Calculated properties

With HSE06+D3(BJ), we obtain for Zr$_{4}$S$_{2}$Se$_{5}$Te (P3m1) (-0.75% biaxial strain in the (0001) plane) a D(E) averaged from about 0.4 eV below to about 0.4 eV above E$_{F}$ of 0.141 states/eV per atom.
Calculations on Y6AsP4Bi (C2/m) (+0.8% uniaxial strain along [001]) with PBEsol yield a D(E) averaged from about 0.4 eV below to about 0.4 eV above E$_{F}$ of 0.164 states/eV per atom, a strain energy of 0.505 meV/atom and a uniaxial normal stress (compression negative) of 0.877 GPa.
Calculations on Co$_{2}$Ag$_{2}$CuIr (C2/m) with r2SCAN yield a D(E) averaged from about 0.4 eV below to about 0.4 eV above E$_{F}$ of 0.589 states/eV per atom, an electron spin polarization in an energy window around E$_{F}$ of -46.68 % and a maximum local spin moment of 2.153 μB.
With PBEsol, we obtain for Sc$_{3}$As$_{2}$Bi (P6$_{3}$/mmc) a D(E) averaged from about 0.4 eV below to about 0.4 eV above E$_{F}$ of 0.364 states/eV per atom.
With HSE06, we obtain for V$_{6}$Cr$_{5}$In (Immm) (remark: doubtful: the average over energy may be far from the value at the Fermi level itself, and can even change the other way) a D(E) averaged from about 0.4 eV below to about 0.4 eV above E$_{F}$ of 0.606 states/eV per atom.
With LDA, we obtain for TiSn$_{2}$TaSe$_{3}$S$_{5}$ (Pm) a D(E) averaged from about 0.4 eV below to about 0.4 eV above E$_{F}$ of 0.304 states/eV per atom.
With TM, we obtain for Ba$_{3}$Sc$_{2}$ZrO$_{9}$ (P$\bar{3}$m1) a D(E) averaged from about 0.4 eV below to about 0.4 eV above E$_{F}$ of 0.805 states/eV per atom.
Calculations on MgCdRh$_{8}$Zn$_{4}$Si$_{2}$ (I4/mmm) with r2SCAN yield a D(E) averaged from about 0.4 eV below to about 0.4 eV above E$_{F}$ of 0.313 states/eV per atom, a G$_{Hill}$ of 89.62 GPa, an aggregate Young's modulus Y (VRH) of 232.7 GPa, a c$_{11}$ of 306.2 GPa, a c$_{12}$ of 145.7 GPa and a c$_{13}$ of 142.1 GPa.
Calculations on LaMnAl6 (P4/mmm) (no spin) with HSE06 yield a D(E) averaged from about 0.4 eV below to about 0.4 eV above E$_{F}$ of 0.408 states/eV per atom.
With PBEsol, we obtain for Ta$_{2}$W$_{9}$Mo (P$\bar{3}$m1) (+0.8% biaxial strain in the (11-20) plane) a D(E) averaged from about 0.4 eV below to about 0.4 eV above E$_{F}$ of 0.397 states/eV per atom, a strain energy of 3.030 meV/atom and a mean biaxial stress (tension positive) of 3.997 GPa.
With PBEsol, we obtain for Fe2Pd9Bi (P4/mmm) a D(E) averaged from about 0.4 eV below to about 0.4 eV above E$_{F}$ of 0.895 states/eV per atom, an electron spin polarization in an energy window around E$_{F}$ of -41.00 % and a maximum local spin moment of 3.386 μB.
With LDA, we obtain for TaNbBi2P2 (Pm) a D(E) averaged from about 0.4 eV below to about 0.4 eV above E$_{F}$ of 0.469 states/eV per atom.
Calculations on C12H12Br2Cl2AuN2 (P-1, No. 2) (under uniaxial strain of -1.2% in the [100] direction) with rVV10 yield a D(E) averaged from about 0.4 eV below to about 0.4 eV above E$_{F}$ of 0.091 states/eV per atom.
Calculations on CoNiPt$_{2}$ (Pmmm) (Pmmm order with 17% unlike pairs) with PBEsol yield a D(E) averaged from about 0.4 eV below to about 0.4 eV above E$_{F}$ of 1.319 states/eV per atom, an electron spin polarization in an energy window around E$_{F}$ of -41.50 % and a maximum local spin moment of 1.858 μB.
With PBEsol, we obtain for Nb$_{3}$Cr$_{5}$C$_{4}$ (P4mm) (spins ferromagnetic) a D(E) averaged from about 0.4 eV below to about 0.4 eV above E$_{F}$ of 0.604 states/eV per atom, an electron spin polarization in an energy window around E$_{F}$ of 17.53 % and a maximum local spin moment of 1.711 μB.
Calculations on Cu$_{3}$Ta$_{13}$ (Amm2) (on the lattice of Cu3Mo13) with PBEsol yield a D(E) averaged from about 0.4 eV below to about 0.4 eV above E$_{F}$ of 0.756 states/eV per atom.
Calculations on Sn$_{4}$Zn$_{2}$S$_{3}$Se$_{3}$ (C2/m) with LAK yield a D(E) averaged from about 0.4 eV below to about 0.4 eV above E$_{F}$ of 0.070 states/eV per atom.
Calculations on SnMo$_{3}$Se$_{2}$Te$_{6}$ (P3m1) with LDA yield a D(E) averaged from about 0.4 eV below to about 0.4 eV above E$_{F}$ of 0.234 states/eV per atom.
With HSE06, we obtain for Ti$_{3}$TaMn$_{4}$ (Fmmm) a D(E) averaged from about 0.4 eV below to about 0.4 eV above E$_{F}$ of 0.879 states/eV per atom.
With PBEsol, we obtain for Nb$_{3}$PtO$_{8}$ (Cm) a D(E) averaged from about 0.4 eV below to about 0.4 eV above E$_{F}$ of 0.214 states/eV per atom.
Calculations on Hf$_{2}$IrPtCu$_{2}$Al$_{2}$ (P$\bar{4}$m2) with PBEsol yield a D(E) averaged from about 0.4 eV below to about 0.4 eV above E$_{F}$ of 0.449 states/eV per atom.
Calculations on V4Cd5O12 (C2/c) (on the lattice of V4Mn5O12) with LDA yield a D(E) averaged from about 0.4 eV below to about 0.4 eV above E$_{F}$ of 0.570 states/eV per atom, an electron spin polarization in an energy window around E$_{F}$ of 81.35 % and a maximum local spin moment of 1.592 μB.
Calculations on CrPd$_{9}$Ag$_{2}$ (P4/mmm) (spins ferromagnetic) with MVS yield a D(E) averaged from about 0.4 eV below to about 0.4 eV above E$_{F}$ of 1.121 states/eV per atom, an electron spin polarization in an energy window around E$_{F}$ of 26.10 % and a maximum local spin moment of 3.515 μB.
With optPBE-vdW, we obtain for Pt$_{4}$Ni$_{3}$Sn (I4/mmm) (spins ferromagnetic) a D(E) averaged from about 0.4 eV below to about 0.4 eV above E$_{F}$ of 1.191 states/eV per atom, an electron spin polarization in an energy window around E$_{F}$ of -29.39 % and a maximum local spin moment of 0.536 μB.
With HSE06, we obtain for TiPtS$_{4}$ (I4$_{1}$md) a D(E) averaged from about 0.4 eV below to about 0.4 eV above E$_{F}$ of 0.149 states/eV per atom.
Calculations on Co$_{8}$Fe$_{4}$AlSi$_{3}$ (Pm$\bar{3}$m) (+3% biaxial strain in the (001) plane) with PBEsol yield a D(E) averaged from about 0.4 eV below to about 0.4 eV above E$_{F}$ of 0.968 states/eV per atom, an electron spin polarization in an energy window around E$_{F}$ of -59.62 %, a maximum local spin moment of 2.731 μB, a strain energy of 16.37 meV/atom and a mean biaxial stress (tension positive) of 8.051 GPa.
With M06-SX, we obtain for TiMo$_{3}$S$_{2}$Te$_{6}$ (P3m1) (at 3 GPa) a D(E) averaged from about 0.4 eV below to about 0.4 eV above E$_{F}$ of 0.145 states/eV per atom.
Calculations on Cu$_{2}$ZnSnS$_{4}$ (Ama2) with PBEsol+D3(BJ) yield a D(E) averaged from about 0.4 eV below to about 0.4 eV above E$_{F}$ of 0.282 states/eV per atom.
With SCAN, we obtain for SrMg2Ir4Si4 (I-42m) (-2% uniaxial strain along [100]) a D(E) averaged from about 0.4 eV below to about 0.4 eV above E$_{F}$ of 0.385 states/eV per atom.
Calculations on Hf$_{4}$ZrSe$_{8}$Te$_{2}$ (P3m1) (at 4 GPa) with r²SCAN+rVV10 yield a D(E) averaged from about 0.4 eV below to about 0.4 eV above E$_{F}$ of 0.165 states/eV per atom.
With WC, we obtain for TaNbO$_{4}$ (Pmn2$_{1}$) a D(E) averaged from about 0.4 eV below to about 0.4 eV above E$_{F}$ of 0.440 states/eV per atom.
With HSE06, we obtain for Co$_{2}$Pt$_{2}$Ni$_{3}$Al$_{7}$ (P4/mmm) a D(E) averaged from about 0.4 eV below to about 0.4 eV above E$_{F}$ of 0.270 states/eV per atom.